Computed values

Within DFT-PBEsol, a (010)-oriented monoclinic Ir1 Pt1 Si2 surface (P21/m, no. 11) (d_slab = 3.5 Å) is found to have a density of states within about 0.2 eV of the Fermi level of 0.504 states/eV per atom.
tetragonal Al4 Cu1 Ru1 (I422, no. 97) was studied in DFT (LDA), where its density of states within about 0.2 eV of the Fermi level equals 0.490 states/eV per atom.
Within DFT-r2SCAN, a (001)-oriented orthorhombic Pd1 Sn4 surface (Ccce, no. 68) (d_slab = 13.1 Å) (remark: doubtful) is found to have a density of states within about 0.2 eV of the Fermi level of 0.465 states/eV per atom.
Within DFT-PBE, a (001)-oriented orthorhombic Ba1 Sn1 surface (Cmcm, no. 63) (d_slab = 7.1 Å) is found to have a density of states within about 0.2 eV of the Fermi level of 1.040 states/eV per atom.
Within DFT-PBEsol, a (001)-oriented orthorhombic C1 W1 surface (Cmcm, no. 63) (d_slab = 7.4 Å) is found to have a density of states within about 0.2 eV of the Fermi level of 0.565 states/eV per atom.
Within rev-vdW-DF2, a sheet of CoNiI4 (C2/m) (2 layers) is found to have a density of states within about 0.2 eV of the Fermi level of 0.693 states/eV per atom, a spin polarisation near the Fermi level of 38.23 % and a largest spin moment on one atom of 1.124 μB.
a (110)-oriented cubic Cd1 Li3 surface (Fm-3m, no. 225) (d_slab = 7.0 Å) was studied in DFT-PBEsol, where its density of states within about 0.2 eV of the Fermi level equals 0.582 states/eV per atom.
a (010)-oriented orthorhombic As1 Au1 Cl1 Li1 surface (Pmmn, no. 59) (d_slab = 9.5 Å) was studied in r²SCAN+SOC, where its density of states within about 0.2 eV of the Fermi level equals 0.123 states/eV per atom.
Within PW91, the (010) surface of In4Sn (C2/m) (7.1 Å film) is found to have a density of states within about 0.2 eV of the Fermi level of 0.601 states/eV per atom.
Within DFT (LDA), a (11-20)-oriented rhombohedral Al4 Au1 Pd1 surface (R-3m, no. 166) (d_slab = 8.5 Å) is found to have a density of states within about 0.2 eV of the Fermi level of 0.421 states/eV per atom.
Within DFT (LDA), a (100)-oriented tetragonal As2 Bi3 Ga1 In4 surface (I-4m2, no. 119) (d_slab = 9.2 Å) (remark: doubtful) is found to have a density of states within about 0.2 eV of the Fermi level of 0.075 states/eV per atom.
a (010)-oriented orthorhombic As1 Ga1 In2 N2 surface (Imm2, no. 44) (d_slab = 3.7 Å) was studied in DFT-r2SCAN (remark: doubtful), where its density of states within about 0.2 eV of the Fermi level equals 0.084 states/eV per atom.